First-principles data

r2SCAN+rVV10 predicts that GaTeF (Pnnm) (at 300 K) has a cubic forces at classical thermal displacements percent of harmonic of 19, a four phonon percent of heat carrying phonons scattering of 24 and a tunnelling percent of conductivity of 5.

r2SCAN+U gives MnVF4 (P2_1/c) a rms displacement at 298 K (Mn, a) of 0.091 Å, a rms displacement at 298 K (Mn, b) of 0.096 Å, a rms displacement at 298 K (Mn, c) of 0.092 Å, a rms displacement at 298 K (V, a) of 0.081 Å, a rms displacement at 298 K (V, b) of 0.084 Å and a rms displacement at 298 K (V, c) of 0.081 Å.

HSE06 + spin-orbit coupling predicts that holes in SrSe2 (I4/mcm) has a Seebeck coefficient at 600 K (doping 1e+18 per cm³) of 517 μV/K, a Seebeck coefficient at 600 K (doping 1e+19 per cm³) of 321 μV/K, a Seebeck coefficient at 600 K (doping 1e+20 per cm³) of 145 μV/K and a Seebeck coefficient at 600 K (doping 1e+21 per cm³) of 50 μV/K.

r²SCAN gives Ca2Sn3O8 (P6_3mc) (at 600 K) a cubic forces at classical thermal displacements percent of harmonic of 22, a four phonon percent of heat carrying phonons scattering of 9 and a tunnelling percent of conductivity of 18.